Compound & Symmetry & Theory & Result & experimental value \\
\hline
BiHfS3 & Pnma & r²SCAN+rVV10 & nearest-neighbour Hf–S distance 2.52 Å; nearest-neighbour Bi–S distance 2.62 Å & - \\
Ir$_4$LaB$_4$ & P4$_2$/n, tetragonal & r2SCAN & elastic constant C$_{16}$ 19.7 GPa & - \\
Cs2TiP2 & Ibam & r²SCAN+rVV10 & cesium 5p occupation number per atom 5.9; normalized first moment of the occupied Cs 5p projected density of states about the VBM -9.58 eV; titanium 3d occupation number per atom 2.7; normalized first moment of the occupied Ti 3d projected density of states about the VBM -1.95 eV; phosphorus 3p occupation number per atom 4.3; normalized first moment of the occupied P 3p projected density of states about the VBM -1.84 eV & - \\
La2RhIrGe2 & Pmc21 & r2SCAN & elastic constant C$_{11}$ 173 GPa; elastic constant C$_{12}$ 98.1 GPa; elastic constant C$_{13}$ 77.9 GPa; elastic constant C$_{22}$ 130 GPa; elastic constant C$_{23}$ 84.5 GPa; elastic constant C$_{33}$ 146 GPa & - \\
IrSbSe & Pca2$_1$, orthorhombic & r2SCAN & ΔE$_f$ -0.55 eV/atom & - \\
Al$_2$GaLa$_8$ & C2/m, monoclinic & r2SCAN & ħω_p 2.09 eV; Fermi velocity v$_F$ (rms) 2.35 ×10⁵ m/s; product of resistivity and mean free path 28.7 ×10⁻¹⁶ Ω m²; ħω_p,min 2.00 eV; maximum plasma frequency 2.23 eV; ρ$_{0λ}$ along the best axis 26.4 ×10⁻¹⁶ Ω m² & - \\
Mg$_4$Sr$_3$Si$_4$ & Immm, orthorhombic & r2SCAN & interband absorption onset energy 0.68 eV; solar absorptance at zero transmittance 53 %; daylight transmittance of a 10 nm film 16 %; hyperbolic spectral bandwidth Δ(ħω) 0.12 eV; average interband contribution to Im(ε) in the 800–2500 nm range 2.3 & - \\
PtSe$_4$ & P2$_1$/c, monoclinic & r²SCAN+rVV10 & shear modulus 19.7 GPa; Young's modulus E 50.4 GPa; Poisson's ratio 0.28; theoretical density 7.46 g/cc; bulk modulus (K) 34.0 GPa; elastic anisotropy index Aᵁ 5.1 & - \\
zinc blende beryllium sulfide & - & HSE06 & computed direct gap E$_g$^dir 6.79 eV; computed electronic band gap E$_g$ with SOC included 4.06 eV & band gap 5.5 eV \\
GdPoAt & Pmmn, orthorhombic & r²SCAN+rVV10 & cell volume per atom 41.3 Å³/atom & - \\
Ti8GaSi2 & C2/m & r2SCAN & electric field gradient V$_{zz}$ at Ga -5.22 ×10²¹ V/m²; electric field gradient asymmetry η at the gallium nucleus 0.58; absolute value of the nuclear quadrupole coupling constant of gallium 21.6 MHz; maximum gallium nuclear quadrupole resonance (NQR) frequency 11.4 MHz; electric field gradient V$_{zz}$ at Si 2.09 ×10²¹ V/m²; electric field gradient asymmetry η at the silicon nucleus 0.54 & - \\
BiLa$_4$Sb$_2$As & P2/m, monoclinic & r²SCAN+rVV10 & As 4s projected DOS at the Fermi level (states/eV per As atom) 0.00; As 4p projected DOS at the Fermi level (states/eV per As atom) 0.037 & - \\
Nb$_6$ErCsBr$_{18}$ & P$\bar{3}$1c, trigonal & r²SCAN+rVV10 & m$_e$* (DOS) 9.7 m_0; N$_c$ at 300 K 7.5e+20 cm⁻³; energy separation to the next conduction band 0.00 eV; effective hole mass 2.1 m_0; hole DOS mass m$_{dh}$ 3.8 m_0; effective valence band density of states (300 K) 1.9e+20 cm⁻³ & - \\
Ca4MgAl2 & R-3m & r2SCAN & nearest-neighbour Ca–Al distance 3.17 Å; nearest-neighbour Ca–Mg distance 3.32 Å & - \\
Mg$_7$Y$_4$Ge$_6$ & C2/m, monoclinic & r2SCAN & ρ × λ (worst axis) 73.7 ×10⁻¹⁶ Ω m²; transport spin polarization 4 % & - \\
Ba2NiAsN & P4/mmm & r2SCAN & net magnetic moment μ 0.03 μB/atom & - \\